First-principles data

* CoSnAl₂ (Cmcm, orthorhombic): HSE03 density of states within about 0.2 eV of the Fermi level 0.305 states/eV per atom
* WC-type ZrTe: WC density of states within about 0.2 eV of the Fermi level 0.167 states/eV per atom
* W₂Co₂NiRh (C2, monoclinic), ε_biax = -1.6% in the (001) plane: HSE06 hybrid DFT density of states within about 0.2 eV of the Fermi level 0.534 states/eV per atom, energy relative to the unstrained cell 12.18 meV/atom, mean in-plane stress, positive in tension -10.10 GPa
* TiSb₃P (Pm, monoclinic): DFT-LDA density of states within about 0.2 eV of the Fermi level 0.651 states/eV per atom
* AgPd₂Zn (P4/mmm, tetragonal), relaxed from Cmmm: optB88-vdW density of states within about 0.2 eV of the Fermi level 0.210 states/eV per atom, mean Fermi velocity 7.157 10⁵ m/s, energy relative to the Fm-3m structure 9.54 meV/atom
* UMn₂ (Fd3̄m, cubic): DFT (PBEsol) (remark: doubtful) density of states within about 0.2 eV of the Fermi level 1.782 states/eV per atom, spin polarisation near the Fermi level 5.28 %, largest spin moment on one atom 1.213 μB
* Mg₄Sc₅Ni (P4/mmm, tetragonal), uniaxially strained by +2% along [001]: OFR2 density of states within about 0.2 eV of the Fermi level 0.956 states/eV per atom
* SrAg₃ (R3̄m, rhombohedral): HSE12s density of states within about 0.2 eV of the Fermi level 0.322 states/eV per atom, mean Fermi velocity 9.332 10⁵ m/s
* Mo: HSE03 density of states within about 0.2 eV of the Fermi level 0.480 states/eV per atom, mean Fermi velocity 9.120 10⁵ m/s
* YGeSi (Cmcm): r2SCAN meta-GGA density of states within about 0.2 eV of the Fermi level 0.415 states/eV per atom, shear modulus (Hill average) 53.54 GPa, Young's modulus (Hill average) 132.0 GPa, Poisson's ratio (Hill average) 0.233, longitudinal speed of sound in a polycrystal 5.534 km/s, transverse speed of sound in a polycrystal 3.265 km/s
* In2CO (R-3m): DFT (PBEsol) density of states within about 0.2 eV of the Fermi level 0.130 states/eV per atom
* YFe₂GeP (I4mm, tetragonal), uniaxially strained by -2.4% along [110]: DFT (PBEsol) density of states within about 0.2 eV of the Fermi level 0.656 states/eV per atom, energy relative to the unstrained cell 7.625 meV/atom, uniaxial stress, positive in tension -6.850 GPa
* UPSe (P4/nmm, tetragonal), uniaxially strained by +1.6% along [001]: DFT (PBEsol) density of states within about 0.2 eV of the Fermi level 1.932 states/eV per atom, spin polarisation near the Fermi level 80.65 %, largest spin moment on one atom 1.839 μB, energy relative to the unstrained cell 1.199 meV/atom, uniaxial stress, positive in tension 1.241 GPa [lab value: unstrained UPSe (ZrSiS type, P4/nmm): ordered moment 1.4 μB (for U)]
* AgAl₄ (R3̄m, rhombohedral): HSE06 hybrid DFT density of states within about 0.2 eV of the Fermi level 0.258 states/eV per atom
* In₃AlP₄ (R3̄m, rhombohedral), uniaxially strained by +3% along [0001]: HSE06 hybrid DFT (remark: doubtful) density of states within about 0.2 eV of the Fermi level 0.320 states/eV per atom
* La₂GaTe (R3̄m, rhombohedral): DFT-LDA density of states within about 0.2 eV of the Fermi level 0.741 states/eV per atom, mean Fermi velocity 3.076 10⁵ m/s
* V₂Ir (I4/mmm, tetragonal): DFT (PBEsol) density of states within about 0.2 eV of the Fermi level 1.173 states/eV per atom, mean Fermi velocity 3.309 10⁵ m/s, shear modulus (Hill average) 96.29 GPa, Young's modulus (Hill average) 257.8 GPa, elastic constant C11 367.7 GPa, elastic constant C12 237.0 GPa
* MoNi₇ (Fm3̄m, cubic), ε_biax = -3% in the (001) plane: DFT (PBEsol) (remark: doubtful: the average over energy may be far from the value at the Fermi level itself, and can even change the other way) density of states within about 0.2 eV of the Fermi level 1.270 states/eV per atom
* Hf₂In₂C (R3̄m, rhombohedral): HSE06 hybrid DFT density of states within about 0.2 eV of the Fermi level 0.285 states/eV per atom
* YRu₂NiGa₄ (R3̄m, rhombohedral), with the lattice vectors of YCo₂NiGa₄: r²SCAN+rVV10 density of states within about 0.2 eV of the Fermi level 0.448 states/eV per atom
* RuPtCoAl3 (P4mm), +3% biaxial strain in the (001) plane: r2SCAN meta-GGA density of states within about 0.2 eV of the Fermi level 0.292 states/eV per atom, spin polarisation near the Fermi level -2.29 %, largest spin moment on one atom 0.754 μB
* LuGeSi (Cmcm, orthorhombic): DFT (PBEsol) density of states within about 0.2 eV of the Fermi level 0.358 states/eV per atom, shear modulus (Hill average) 63.53 GPa, Young's modulus (Hill average) 153.6 GPa, Poisson's ratio (Hill average) 0.209, longitudinal speed of sound in a polycrystal 4.580 km/s, transverse speed of sound in a polycrystal 2.779 km/s
* LaCd₂SiN (Cmcm, orthorhombic): revTPSS density of states within about 0.2 eV of the Fermi level 0.224 states/eV per atom
* Zr₄PbSiN₂ (P2/m, monoclinic): HSE06 hybrid DFT density of states within about 0.2 eV of the Fermi level 0.318 states/eV per atom, shear modulus (Hill average) 72.15 GPa, Young's modulus (Hill average) 187.0 GPa, Poisson's ratio (Hill average) 0.296, longitudinal speed of sound in a polycrystal 5.654 km/s, transverse speed of sound in a polycrystal 3.044 km/s